DFT results

At the r2SCAN molecular dynamics level, one impact of a neutral 25 eV H atom on clean Cu(111) (θ_i = 0° from the normal, aim point 0.1 Å off the topmost Cu, impact parameter b = 0.10 Å (top Cu) and 1.36 Å (Cu, 2.1 Å deep), T_slab = 0 K) (remark: the pseudopotentials make the closest collision's repulsion too high; one trajectory, not a mean; leaves out the loss to the electrons, which may be larger) shows a greatest depth of the H (below the host's highest atom, negative above it) of -0.66 Å, a closest approach of the projectile to any Cu atom of 0.68 Å and a greatest recoil energy of any of the slab's Cu atoms of 1.52 eV.
At the RPBE level, a 3-atom Ru cluster on Ru(0001), with a quarter layer of O in hcp hollows (2×2) (best structure found, including reacted configurations) (remark: the same calculation in r2SCAN+rVV10 missed its lab check; it reacts with the surface, and a lower structure may well be missing) shows a binding energy per atom against isolated adatoms (positive if bound) of 1.43 eV, an energy per atom relative to the bulk metal of 0.99 eV and a binding energy per atom against free atoms (positive if bound) of 4.99 eV.